| Compound | Space group | Case | Method | Remark | E$_{form}$ (E$_{F}$ at midgap) [eV] |
|---|---|---|---|---|---|
| Si$_{2}$Se | Cmcm | S atom occupying a Se lattice site (SSe), in the growth regime where the defect forms most readily | r2SCAN+rVV10 with HSE06 band edges | - | 0.17 |
| AgCu2TaSe4 | P-42m | samarium substituting for silver, at the chemical potential limit most favorable to the defect | r2SCAN+rVV10 with HSE06 band edges | - | 3.50 |
| GaPoBr | P21/c | Ga vacancy, in the growth that favours it most | r2SCAN+rVV10 with HSE06 band edges | - | 1.92 |
| Al$_{2}$GaCu$_{3}$Se$_{6}$ | C2 | Mg atom occupying a Cu lattice site (MgCu), Wyckoff position 4c at (0.17, 0.75, 0.83), growth conditions giving the defect its lowest formation energy | r2SCAN with HSE06 band edges | - | 0.64 |
| Zn$_{2}$BaO$_{3}$ | Immm | Tm atom occupying a Ba lattice site (TmBa), in the growth regime where the defect forms most readily | r2SCAN with HSE06 band edges | - | 1.44 |
| PaRbS$_{3}$ | Pm$\bar{3}$m | Ba atom occupying a Rb lattice site (BaRb), in the growth regime where the defect forms most readily | r2SCAN+rVV10 with HSE06 band edges | further charges may be stable | -0.17 |
| Ba$_{3}$P$_{6}$O$_{6}$N$_{8}$ | P$\bar{3}$ | vacant O site (VO), in equilibrium with the competing phases the host would decompose into | r2SCAN with HSE06 band edges | further charges may be stable | 1.03 |
| AgCuCdSiS4 | I-4 | P on Si's site, in the growth that favours it most | r2SCAN with HSE06 band edges | further charges may be stable | 0.72 |